Calculated properties

DFT-r2SCAN gives La2NiZnSi2 [Pmm2, #25] a crystal density of 5.870 g/cm³, a mean NN distance of 2.630 Å, a lattice parameter a of 4.147 Å, a lattice parameter b of 4.339 Å, a cell parameter along the c axis of 7.203 Å and a mean bond length between the La site and its 12 nearest neighbours of 3.234 Å.